Simulation summary

We ran r2SCAN+rVV10 on the reaction H2O(g) → O(surface) + H2(g) on O adsorbed on clean Cu(111), coverage 4.6 nm⁻² (0.66 nm² cell) (remark: this method missed its lab check) and found that its average reaction energy from zero to this coverage is 0.59 eV.